DFT results

## Ti-site-substituted SrTiO₃ in the perovskite structure (5 Hf per 8 f.u.), one special quasirandom structure, stress-free, space group P1, pseudo-cubic axes ordered a ≤ b ≤ c
r²SCAN+rVV10 results
remark: not checked against measurements; omits the quantum motion that keeps real SrTiO3 non-polar; includes local shifts around the defects
mean polar displacement of Ti along a: 0.077 Å
mean polar displacement of Ti along b: 0.075 Å
mean polar displacement of Ti along c: 0.005 Å

## perovskite-type BaTiO₃, (001) epilayer, +3% equibiaxial strain, Amm2, pseudocubic axes chosen so that a ≤ b
LDA results
remark: not checked against measurements
mean polar displacement of Ti along a: 0.161 Å
mean polar displacement of Ti along b: 0.161 Å
mean polar displacement of Ti along c: 0.000 Å

## perovskite SrTiO₃ supercell of 8 formula units with 1 Ti replaced by Sc and 1 H added interstitially, lowest-energy configuration found, zero stress, space group P1, pseudocubic axes with a ≤ b ≤ c
r²SCAN+rVV10 results
remark: not checked against measurements; omits the quantum motion that keeps real SrTiO3 non-polar; includes local shifts around the defects
mean polar displacement of Ti along a: 0.025 Å
mean polar displacement of Ti along b: 0.020 Å
mean polar displacement of Ti along c: 0.084 Å